With PET-OMat-S+D3(BJ) (machine-learned potential), we obtain for Mg5Be2Se3Te4 (R3m, #160) a cell volume per atom of 27 A^3/atom.

Calculations on Ge3SnSe2Te2 (P4mm, #99) (+0.8% uniaxial deformation along [110]) with GGA-PBEsol yield a cell volume per atom of 25 A^3/atom.

With MACE-MPA-0 (machine-learned potential), we obtain for Ag10Au2In3Sn (Pmmm, #47) a cell volume per atom of 19 A^3/atom.

With GGA-PBEsol, we obtain for G-phase MnAl12 (+0.75% uniaxial deformation along [111]) a cell volume per atom of 16 A^3/atom.